Calculated properties

Within MACE-MPA-0 (machine-learned potential), CuAu-ordered Ga2SbAs (P-4m2, tetragonal) is found to have a lowest optical phonon at the zone centre (negative if imaginary) of 64.29 cm⁻¹.